Calculated properties

optB86b-vdW run on stannite Cu2CdSnTe4, Ir_Cd, 1 out of 4 (remark: doubtful: it includes the strain energy of another functional's geometry) finished: substitution energy = 1.89 eV
PBEsol run on Li5CuO4 (space group #12) finished: mean electron mass = 1.14 electron masses
HSE06 run on Cu2FeSnS4 (space group I-42m) (remark: not the ground state) finished: calculated widest gap near the Fermi level = 1.212 eV, calculated gap between filled and empty levels = 1.212 eV, largest spin moment on one atom = 3.477 μB [observed: band gap 1.3 eV]
N12 run on ZrPtSi (space group P-62m), (10-10) surface, 3.8 Å film finished: calculated band gap = 0.00 eV
r2SCAN+SOC run on Sc4GaAlN2 (space group P-6m2), (11-20) surface, 6.4 Å film (remark: doubtful) finished: density of states within about 0.2 eV of the Fermi level = 0.680 states/eV per atom
SevenNet-l3i5 (machine-learned potential) run on Ag2Ga2S3O (space group C2) finished: bulk modulus = 58 GPa
N12 run on TiV2MoO6 (space group #146), Nb_Ti, 1 out of 4 (remark: doubtful) finished: net spin moment of the cell = 8.999 μB, largest spin moment on one atom = 1.533 μB
HSE06 run on Na2Li2SnO4 (space group P-1) finished: calculated band gap = 3.86 eV
PBEsol+DMFT run on Ti2MnFePt2Ga2 (space group #115) finished: largest lasting moment of a d shell in the paramagnet = 1.132 μB, largest instantaneous moment of a d shell = 1.936 μB
LDA run on InGa5As3Sb3 (space group #1), Hg_Ga (site 4 of 5), 1 out of 20 (remark: doubtful) finished: substitution energy = 0.93 eV
AM05 run on Al7As2Sb5 (space group Cm), neutral Al vacancy (site 2 of 7), 42-atom cell finished: largest spin moment on one atom = 0.081 μB
r²SCAN run on TiVGe(100) (space group #62), t_film = 6.6 Å (remark: doubtful: the cells may be in different spin or electronic states, so their differences needn't come from the stated change) finished: work function = 3.02 eV
PET-OMat-S (machine-learned potential) run on Sb2STe2, V_S^0 (6-fold site) in a sheet, 40 atoms per supercell, pure elements as reference finished: defect formation energy = 1.49 eV
HSE06 run on Tl2ReBr6 (space group #12), two-dimensional (2D) nanosheet, layer count 1 (remark: not the ground state) finished: hole mass (harmonic mean over directions) = 1.171 m_e, largest spin moment on one atom = 2.626 μB
optPBE-vdW run on CsVCl6 (space group #216), Mo_V, 1 out of 4 finished: net spin moment of the cell = 0.998 μB, largest spin moment on one atom = 0.604 μB
r²SCAN run on Ti2Pd3Ag (space group #99), Pt_Ag, 1 out of 4 finished: density of states within about 0.4 eV of the Fermi level = 0.497 states/eV per atom